DFT results

crystal	symmetry	system	functional	remark	result
K4Sr3CdBi4	I-42m	-	DFT (PBEsol)	-	formation energy -0.6 eV per atom
Sc4RuAg	P4/mmm	Os substituting for Ru, 1 in 4	DFT (PBEsol)	-	substitution energy E$_{sub}$ 0.3 eV
ordered Ga$_{0.625}$Al$_{0.375}$P	Pmm2	neutral vacant phosphorus site (site 2 of 5), 32-atom cell	mBEEF	doubtful: the moment doesn't fit the electron count, so bands are partly filled on this k-mesh	M$_{tot}$ per cell 0.889 μ_B; max. atomic spin moment m$_{s}$ 0.125 μ_B
Bi$_{2}$OSTe	I-4m2	-	SevenNet-l3i5 (machine-learned potential)	-	energy of mixing ΔE$_{mix}$ (reference states: Bi$_{2}$O$_{2}$Te and Bi$_{2}$S$_{2}$Te, both in space group I4/mmm) 165.8 meV atom⁻¹